DFT results

Within DFT-r2SCAN, a Zn atom (bonded to 4 O; to 5 O without the defect; 2.73 Å from the defect) at interstitial H (charge -1; as a hydroxyl; nearest metals Zn at 2.3 Å, Ga at 2.3 Å, Zn at 2.6 Å, Zn at 2.7 Å and In at 2.7 Å) in a-In–Ga–Zn–O with cation ratio In:Ga:Zn = 4:2:3 (remark: not checked against measurements; a learned potential made the glass; metals trap two of the electrons, and in HSE06 such forms are almost never as stable as charge +1; without the cell's charged background, about 0.2 eV higher per unit of positive charge; with the core hole its sign may differ) is found to have an initial-state contribution to the Zn 1s binding energy shift from the average over Zn atoms in the defect-free film of 0.01 eV and an initial-state ΔBE(Zn 1s) vs. the same atom without the defect of -0.20 eV.
Within DFT-r2SCAN, a Zn atom (bonded to 4 O; 3.56 Å from the defect) at an O vacancy (charge +2; the missing O was bonded to 2 Ga and 2 Zn; nearest metals Zn at 2.4 Å, Ga at 2.4 Å, Zn at 2.5 Å, Ga at 3.0 Å and Zn at 3.1 Å) in a-In–Ga–Zn–O with cation ratio In:Ga:Zn = 1:3:6 (remark: not checked against measurements; a learned potential made the glass; without the cell's charged background, about 0.2 eV higher per unit of positive charge; with the core hole its sign may differ) is found to have an initial-state contribution to the Zn 1s binding energy shift from the average over Zn atoms in the defect-free film of -0.76 eV and an initial-state ΔBE(Zn 1s) vs. the same atom without the defect of 0.09 eV.
Within DFT-r2SCAN, a Zn atom (neighbours O at 1.98, 2.04, 2.06, 2.10 and 2.14 Å; nearest metal Zn at 2.85 Å; 2.65 Å from the defect) at interstitial H (charge +1; as a hydroxyl; nearest metals In at 2.6 Å, In at 2.6 Å, Zn at 2.7 Å, Zn at 2.8 Å and Zn at 3.0 Å) in amorphous In-Zn oxide (In:Zn = 2:1) (remark: not checked against measurements; a learned potential made the glass; includes a lasting rearrangement of the glass; without the cell's charged background, about 0.2 eV higher per unit of positive charge; with the core hole its sign may differ) is found to have an initial-state contribution to the Zn 1s binding energy shift from the average over Zn atoms in the defect-free film of -0.15 eV and an initial-state ΔBE(Zn 1s) vs. the same atom without the defect of 0.46 eV.
A Zn atom (bonded to 4 O; 3.08 Å from the defect) at interstitial H (charge +1; as a hydroxyl; nearest metals Ga at 2.4 Å, Zn at 2.5 Å, Zn at 2.6 Å, Ga at 2.8 Å and Zn at 3.1 Å) in amorphous gallium-zinc oxide (1:2 Ga:Zn) was studied in DFT-r2SCAN (remark: not checked against measurements; a learned potential made the glass; without the cell's charged background, about 0.2 eV higher per unit of positive charge; with the core hole its sign may differ), where its initial-state contribution to the Zn 1s binding energy shift from the average over Zn atoms in the defect-free film equals 0.36 eV and its initial-state ΔBE(Zn 1s) vs. the same atom without the defect equals 0.08 eV.
Within DFT-r2SCAN, a Zn atom (neighbours O at 1.95, 2.03 and 2.05 Å; H at 1.65 Å; nearest metal Zn at 2.97 Å; 1.65 Å from the defect) at an O vacancy holding one H (charge +1; as H on metal; the missing O was bonded to 1 In, 1 Ga and 1 Zn; nearest metals Zn at 1.7 Å, In at 2.1 Å, Ga at 2.5 Å, Ga at 3.0 Å and Zn at 3.6 Å) in a-In–Ga–Zn–O with cation ratio In:Ga:Zn = 2:1:1 (remark: not checked against measurements; a learned potential made the glass; includes a lasting rearrangement of the glass; without the cell's charged background, about 0.2 eV higher per unit of positive charge; with the core hole its sign may differ) is found to have an initial-state contribution to the Zn 1s binding energy shift from the average over Zn atoms in the defect-free film of 0.60 eV and an initial-state ΔBE(Zn 1s) vs. the same atom without the defect of 0.55 eV.
A Zn atom (bonded to 4 O; 3.67 Å from the defect) at an O vacancy holding one H (charge -1; as H on metal; the missing O was bonded to 3 In and 1 Zn; nearest metals In at 1.7 Å, Zn at 2.0 Å, In at 2.5 Å, In at 2.7 Å and In at 2.8 Å) in a-InGaZnO$_{4}$ at a low density of 5.53 g/cm³ was studied in DFT-r2SCAN (remark: not checked against measurements; a learned potential made the glass; it may ionize in a larger cell; metals trap two of the electrons, and in HSE06 such forms are almost never as stable as charge +1; without the cell's charged background, about 0.2 eV higher per unit of positive charge; with the core hole its sign may differ), where its initial-state contribution to the Zn 1s binding energy shift from the average over Zn atoms in the defect-free film equals -0.38 eV and its initial-state ΔBE(Zn 1s) vs. the same atom without the defect equals -0.32 eV.
Within DFT-r2SCAN, a Zn atom (bonded to 4 O; 3.52 Å from the defect) at an O vacancy holding one H (charge -1; as H on metal; the missing O was bonded to 3 In and 1 Zn; nearest metals In at 1.7 Å, In at 2.3 Å, In at 2.5 Å, In at 2.5 Å and Zn at 3.5 Å) in amorphous indium-zinc oxide (1:1 In:Zn) (remark: not checked against measurements; a learned potential made the glass; it may ionize in a larger cell; metals trap two of the electrons, and in HSE06 such forms are almost never as stable as charge +1; without the cell's charged background, about 0.2 eV higher per unit of positive charge; with the core hole its sign may differ) is found to have an initial-state contribution to the Zn 1s binding energy shift from the average over Zn atoms in the defect-free film of 0.05 eV and an initial-state ΔBE(Zn 1s) vs. the same atom without the defect of 0.08 eV.
Within DFT-r2SCAN, a Zn atom (bonded to 3 O and 1 H; to 4 O without the defect; 1.95 Å from the defect) at an O vacancy holding two H (charge 0; as two H on metals; the missing O was bonded to 1 In and 3 Zn; nearest metals Zn at 1.9 Å, Zn at 2.1 Å, Zn at 2.3 Å, In at 2.6 Å and Zn at 3.1 Å) in a-In–Ga–Zn–O with cation ratio In:Ga:Zn = 1:1:4 (remark: not checked against measurements; a learned potential made the glass; with the core hole its sign may differ) is found to have an initial-state contribution to the Zn 1s binding energy shift from the average over Zn atoms in the defect-free film of 0.33 eV and an initial-state ΔBE(Zn 1s) vs. the same atom without the defect of -0.24 eV.
A Zn atom (bonded to 4 O; 2.05 Å from the defect) at an O vacancy (charge 0; the missing O was bonded to 2 In, 1 Ga and 1 Zn; nearest metals Ga at 1.5 Å, In at 1.9 Å, Zn at 2.0 Å, In at 2.6 Å and Ga at 3.0 Å) in amorphous In-Ga-Zn oxide (In:Ga:Zn = 3:1:2) was studied in DFT-r2SCAN (remark: not checked against measurements; a learned potential made the glass; with the core hole its sign may differ), where its initial-state contribution to the Zn 1s binding energy shift from the average over Zn atoms in the defect-free film equals 0.70 eV and its initial-state ΔBE(Zn 1s) vs. the same atom without the defect equals 0.39 eV.
A Zn atom (neighbours O at 1.93, 1.94, 1.99 and 2.06 Å; nearest metal In at 2.96 Å; 2.71 Å from the defect) at interstitial H (charge +1; as a hydroxyl; nearest metals Ga at 2.4 Å, Zn at 2.7 Å, Zn at 2.8 Å, Zn at 2.9 Å and Ga at 3.0 Å) in a-In–Ga–Zn–O with cation ratio In:Ga:Zn = 3:1:1 was studied in DFT-r2SCAN (remark: not checked against measurements; a learned potential made the glass; without the cell's charged background, about 0.2 eV higher per unit of positive charge; with the core hole its sign may differ), where its initial-state contribution to the Zn 1s binding energy shift from the average over Zn atoms in the defect-free film equals 0.14 eV and its initial-state ΔBE(Zn 1s) vs. the same atom without the defect equals 0.29 eV.
Within DFT-r2SCAN, a Zn atom (bonded to 4 O; 3.88 Å from the defect) at an O vacancy holding two H (charge 0; as two H on metals; the missing O was bonded to 1 In, 1 Ga and 1 Zn; nearest metals Zn at 1.9 Å, Ga at 1.9 Å, In at 2.3 Å, Zn at 3.4 Å and Zn at 3.5 Å) in a-In–Ga–Zn–O with cation ratio In:Ga:Zn = 5:1:6 (remark: not checked against measurements; a learned potential made the glass; with the core hole its sign may differ) is found to have an initial-state contribution to the Zn 1s binding energy shift from the average over Zn atoms in the defect-free film of 0.46 eV and an initial-state ΔBE(Zn 1s) vs. the same atom without the defect of 0.06 eV.
A Zn atom (bonded to 4 O; 3.48 Å from the defect) at interstitial H (charge -1; as a hydroxyl; nearest metals Zn at 2.3 Å, Zn at 2.6 Å, Zn at 2.6 Å, Zn at 2.6 Å and Zn at 2.7 Å) in amorphous In-Zn oxide (In:Zn = 1:2) was studied in DFT-r2SCAN (remark: not checked against measurements; a learned potential made the glass; it may ionize in a larger cell; metals trap two of the electrons, and in HSE06 such forms are almost never as stable as charge +1; without the cell's charged background, about 0.2 eV higher per unit of positive charge; with the core hole its sign may differ), where its initial-state contribution to the Zn 1s binding energy shift from the average over Zn atoms in the defect-free film equals -0.03 eV and its initial-state ΔBE(Zn 1s) vs. the same atom without the defect equals 0.01 eV.